## Ta_Si defect in the topmost plane of the Si-terminated (011) surface of IrSi, axes b < a < c
BEEF-vdW on rescaled rev-vdW-DF2 geometries results
remark: the same calculation in rev-vdW-DF2 missed its lab check on pure metals
Ta_Si defect formation energy with chemical potentials from solid Ta and solid Si: 1.43 eV

## one F atom replacing one Si atom 5.1 Å under the Si-terminated (011) face of PtSi, axes b < a < c
r²SCAN+rVV10 on rescaled rev-vdW-DF2 geometries results
remark: the same calculation in rev-vdW-DF2 missed its lab check on pure metals
F_Si defect formation energy with chemical potentials fixed by gas-phase HF minus ½ H<sub>2</sub> for F and the elemental solid for Si: 2.25 eV

## substitutional O at the Mo site 4.6 Å below the Si-terminated (10-11) surface of hexagonal MoSi<sub>2</sub>, O relaxes off the site
BEEF-vdW on rescaled rev-vdW-DF2 geometries results
remark: the same calculation in rev-vdW-DF2 missed its lab check on pure metals
substitutional formation energy E<sub>f</sub> (μ_O from gaseous H<sub>2</sub>O minus H<sub>2</sub>, μ_Mo from bulk solid Mo): 3.45 eV

## single bromine atom substituted into the tungsten lattice 4.6 Å beneath the (100) face
rev-vdW-DF2 results
remark: this method missed its lab check on pure metals; run without spin, though it may be magnetic
Br_W defect formation energy with chemical potentials fixed by gas-phase HBr minus ½ H<sub>2</sub> for Br and the elemental solid for W: 5.18 eV

## Ag in place of one Rh atom 0.5 Å below the Si-terminated MnP-type RhSi(011) surface, axes b < a < c
BEEF-vdW on rescaled rev-vdW-DF2 geometries results
remark: the same calculation in rev-vdW-DF2 missed its lab check on pure metals
Ag_Rh defect formation energy with chemical potentials from solid Ag and solid Rh: 1.76 eV
energy of the impurity at this site relative to the same kind of site 3.3 Å deep (negative means more stable here): -0.48 eV

## substitutional S on the Ni site 3.8 Å below the Ni-terminated δ-Ni<sub>2</sub>Si(100) surface, axes b < a < c, S relaxes off the site
RPBE on rescaled rev-vdW-DF2 geometries results
remark: the same calculation in rev-vdW-DF2 missed its lab check on pure metals; the clean slab may be magnetic
E<sub>f</sub>(S_Ni) referenced to H<sub>2</sub>S(g) − H<sub>2</sub>(g) and to FM bulk Ni: 2.34 eV

## Cl in place of one Ti atom 2.2 Å below the TiN(100) surface, Cl relaxes off the site
rev-vdW-DF2 results
remark: this method missed its lab check on pure metals; metastable, as the impurity lies over 1 eV lower away from the site
Cl_Ti defect formation energy with chemical potentials fixed by gas-phase HCl minus ½ H<sub>2</sub> for Cl and the elemental solid for Ti: 9.51 eV

## single Ge-for-Rh substitution 2.3 Å under the mixed Al–Rh termination of RhAl(110)
BEEF-vdW on rescaled rev-vdW-DF2 geometries results
remark: the same calculation in rev-vdW-DF2 missed its lab check on pure metals; metastable, as a structure with a displaced host atom lies lower
Ge_Rh defect formation energy with chemical potentials from solid Ge and solid Rh: 2.92 eV
energy of the impurity at this site relative to the same kind of site 4.3 Å deep (negative means more stable here): -0.77 eV

## one Ni atom replacing one Si atom 4.6 Å under the Si-terminated (111) face of NiSi<sub>2</sub>
BEEF-vdW on rescaled rev-vdW-DF2 geometries results
remark: the same calculation in rev-vdW-DF2 missed its lab check on pure metals
substitutional incorporation energy of Ni from its ferromagnetic elemental solid, with the displaced Si placed in solid Si: -0.45 eV

## stepped Ir(211) with one Ir atom at a depth of 4.6 Å replaced by P
BEEF-vdW on rescaled rev-vdW-DF2 geometries results
remark: the same calculation in rev-vdW-DF2 missed its lab check on pure metals
ΔE<sub>sub</sub> (P from PH<sub>3</sub>(g) − 3/2 H<sub>2</sub>(g), Ir to Ir(s)): 1.17 eV

## substitutional Ni at the Si site 2.1 Å below the Ru/Si-terminated CsCl-type RuSi(110) surface
rev-vdW-DF2 results
remark: this method missed its lab check on pure metals
substitutional incorporation energy of Ni from its ferromagnetic elemental solid, with the displaced Si placed in solid Si: 1.36 eV
energy of the impurity at this site relative to the same kind of site 4.2 Å deep (negative means more stable here): -0.03 eV

## C in place of one Ru atom 4.3 Å below the Al-terminated RuAl(100) surface, C relaxes off the site
BEEF-vdW on rescaled rev-vdW-DF2 geometries results
remark: the same calculation in rev-vdW-DF2 missed its lab check on pure metals
substitution energy of C for Ru (C referenced to gas-phase CH<sub>4</sub> minus 2 H<sub>2</sub>, Ru to solid Ru): 4.19 eV

## Si in place of one Ti atom 1.3 Å below the Si-terminated C49-TiSi2(021) surface, axes a < c < b, Si relaxes off the site
BEEF-vdW on rescaled rev-vdW-DF2 geometries results
remark: the same calculation in rev-vdW-DF2 missed its lab check on pure metals; the real surface would probably be partly covered by its own adatoms
Si_Ti defect formation energy with chemical potentials from solid Si and solid Ti: 3.00 eV

## stepped Rh(211) with one Rh atom at a depth of 4.5 Å replaced by Br
rev-vdW-DF2 results
remark: this method missed its lab check on pure metals
Br_Rh defect formation energy with chemical potentials fixed by gas-phase HBr minus ½ H<sub>2</sub> for Br and the elemental solid for Rh: 3.17 eV

## Sn_Al defect 4.4 Å beneath the Al/Ir-terminated (110) surface of IrAl
RPBE on rescaled rev-vdW-DF2 geometries results
remark: the same calculation in rev-vdW-DF2 missed its lab check on pure metals
formation energy of substitutional Sn on the Al site (relative to bulk solid α-Sn and Al): 2.90 eV

## single As-for-Si substitution 3.3 Å under the mixed Ni–Si termination of NiSi(010), axes b < a < c
rev-vdW-DF2 results
remark: this method missed its lab check on pure metals
ΔE<sub>sub</sub> (As from AsH<sub>3</sub>(g) − 3/2 H<sub>2</sub>(g), Si to Si(s)): -0.13 eV
energy of the impurity at this site relative to the same kind of site 5.0 Å deep (negative means more stable here): -0.01 eV

## Si-for-Ta substitution in amorphous Ta<sub>50</sub>Si<sub>20</sub>N<sub>30</sub>, mean over sites
PBEsol on r²SCAN geometries results
remark: not checked against measurements; a learned potential made the glass
substitution energy with bulk Si and bulk Ta as reference states: 1.45 eV

## single germanium atom substituted into the molybdenum lattice 1.4 Å beneath the (100) face
RPBE on rescaled rev-vdW-DF2 geometries results
remark: the same calculation in rev-vdW-DF2 missed its lab check on pure metals; run without spin, though it may be magnetic
Ge_Mo defect formation energy with chemical potentials from solid Ge and solid Mo: 0.46 eV
energy of the impurity at this site relative to the same kind of site 4.6 Å deep (negative means more stable here): -0.01 eV

## single Al-for-Si substitution 3.8 Å under the mixed Co–Si termination of CoSi<sub>2</sub>(110)
rev-vdW-DF2 results
remark: this method missed its lab check on pure metals
Al_Si defect formation energy with chemical potentials from solid Al and solid Si: 0.03 eV

## B-substituted Ru(10-11) (one host atom replaced in the top layer)
BEEF-vdW on rescaled rev-vdW-DF2 geometries results
remark: the same calculation in rev-vdW-DF2 missed its lab check on pure metals
ΔE<sub>sub</sub> (B from BH<sub>3</sub>(g) − 3/2 H<sub>2</sub>(g), Ru to Ru(s)): -0.61 eV
energy of the impurity at this site relative to the same kind of site 4.4 Å deep (negative means more stable here): -1.64 eV

## substitutional I at the Zr site 4.6 Å below the Si-terminated ZrSi<sub>2</sub>(021) surface, axes c < a < b, I relaxes off the site
rev-vdW-DF2 results
remark: this method missed its lab check on pure metals; a host atom moved far off its site
I_Zr defect formation energy with chemical potentials fixed by gas-phase HI minus ½ H<sub>2</sub> for I and the elemental solid for Zr: 5.40 eV

## single Ru-for-Ni substitution 2.1 Å under the mixed Al–Ni termination of NiAl(110)
RPBE on rescaled rev-vdW-DF2 geometries results
remark: the same calculation in rev-vdW-DF2 missed its lab check on pure metals
substitution energy of Ru for Ni relative to solid Ru and ferromagnetic bulk Ni: 0.06 eV
energy of the impurity at this site relative to the same kind of site 4.2 Å deep (negative means more stable here): 0.12 eV

## S in place of one Si atom in the top plane of the Si-terminated NbSi2(10-12) surface
r²SCAN+rVV10 on rescaled rev-vdW-DF2 geometries results
remark: the same calculation in rev-vdW-DF2 missed its lab check on pure metals
substitutional formation energy E<sub>f</sub> (μ_S from gaseous H<sub>2</sub>S minus H<sub>2</sub>, μ_Si from bulk solid Si): -1.35 eV
energy of the impurity at this site relative to the same kind of site 4.1 Å deep (negative means more stable here): -1.76 eV

## single N_Si defect in the first atomic layer of Co/Si-terminated CoSi(100), N relaxes off the site
BEEF-vdW on rescaled rev-vdW-DF2 geometries results
remark: the same calculation in rev-vdW-DF2 missed its lab check on pure metals; the clean slab may be magnetic
ΔE<sub>sub</sub> (N from NH<sub>3</sub>(g) − 3/2 H<sub>2</sub>(g), Si to Si(s)): 2.82 eV

## C_Al defect 2.1 Å beneath the Al/Co-terminated (110) surface of CoAl, C relaxes off the site
rev-vdW-DF2 results
remark: this method missed its lab check on pure metals
substitution energy of C for Al (C referenced to gas-phase CH<sub>4</sub> minus 2 H<sub>2</sub>, Al to solid Al): 3.96 eV
energy of the impurity at this site relative to the same kind of site 4.1 Å deep (negative means more stable here): -0.86 eV

## H_Al defect in the topmost plane of the Al-terminated (110) surface of Al<sub>3</sub>Ta, H sits at the side of the vacancy, whose formation is included
RPBE on rescaled rev-vdW-DF2 geometries results
remark: the same calculation in rev-vdW-DF2 missed its lab check on pure metals
substitution energy (H taken from gaseous ½ H2, Al returned to solid Al): 1.04 eV
energy of the impurity at this site relative to the same kind of site 5.3 Å deep (negative means more stable here): -1.32 eV

## Pt substituting for one Si atom at a depth of 0.5 Å in Si-terminated tetragonal WSi<sub>2</sub>(112)
BEEF-vdW on rescaled rev-vdW-DF2 geometries results
remark: the same calculation in rev-vdW-DF2 missed its lab check on pure metals
Pt_Si defect formation energy with chemical potentials from solid Pt and solid Si: -0.55 eV
energy of the impurity at this site relative to the same kind of site 4.4 Å deep (negative means more stable here): -2.55 eV

## Nb_Al defect 2.5 Å beneath the Al/Sc-terminated (111) surface of Al<sub>3</sub>Sc
rev-vdW-DF2 results
remark: this method missed its lab check on pure metals
Nb_Al defect formation energy with chemical potentials from solid Nb and solid Al: 1.05 eV
energy of the impurity at this site relative to the same kind of site 4.9 Å deep (negative means more stable here): -0.13 eV

## one P atom replacing one Al atom 5.4 Å under the Al-terminated (110) face of Al<sub>3</sub>Ti
rev-vdW-DF2 results
remark: this method missed its lab check on pure metals
ΔE<sub>sub</sub> (P from PH<sub>3</sub>(g) − 3/2 H<sub>2</sub>(g), Al to Al(s)): -0.68 eV

## single copper atom substituted into the platinum lattice 2.3 Å beneath the (111) face
rev-vdW-DF2 results
remark: this method missed its lab check on pure metals
Cu_Pt defect formation energy with chemical potentials from solid Cu and solid Pt: -0.55 eV
energy of the impurity at this site relative to the same kind of site 4.6 Å deep (negative means more stable here): -0.07 eV

## Ag-substituted Pd(100) (one host atom replaced in the top layer)
rev-vdW-DF2 results
remark: this method missed its lab check on pure metals
Ag_Pd defect formation energy with chemical potentials from solid Ag and solid Pd: -0.40 eV
energy of the impurity at this site relative to the same kind of site 3.9 Å deep (negative means more stable here): -0.39 eV

## single magnesium atom substituted into the tantalum lattice 2.2 Å beneath the (110) face
rev-vdW-DF2 results
remark: this method missed its lab check on pure metals; run without spin, though it may be magnetic
Mg_Ta defect formation energy with chemical potentials from solid Mg and solid Ta: 1.33 eV
energy of the impurity at this site relative to the same kind of site 4.6 Å deep (negative means more stable here): 0.26 eV